A recoiling Sb atom in Sb2Te3 (tetradymite structure, bonded to 6 Te, 140-atom cell at 0 K, at r2SCAN+rVV10's lattice, kicked about 3° off [11-20], 43° from pointing at a bonded neighbour, on a line that passes 0.2 Å from the Sb atom 4.3 Å ahead) was studied in r2SCAN molecular dynamics, where its peak kinetic energy of any non-PKA atom (6.91 eV recoil) equals 1.7 eV, its peak kinetic energy of any non-PKA atom (7.57 eV recoil) equals 1.9 eV and its peak kinetic energy of any non-PKA atom (8.29 eV recoil) equals 2.0 eV.